Calculated properties

amorphous SiO2 with 4.1 OH per 100 Å² of surface, reaction O-H* + HfCl4 → O-HfCl3* + HCl at a full inhibitor layer of methanesulfonic acid (bound by MeSO3H + OH* → CH3SO3* + H2O; 3.4 per nm²), 10 Pa gas pressure, 1.45 nm² cell; transition-state theory on HSE06-D3(BJ)//r2SCAN+rVV10 (remark: not checked against measurements; one patch of a glass that a learned potential made; the slab has a lower form; with estimated vibrations); decadic logarithm of the rate coefficient in s⁻¹ for reaction out of the adsorbed state at 250 °C: -3.7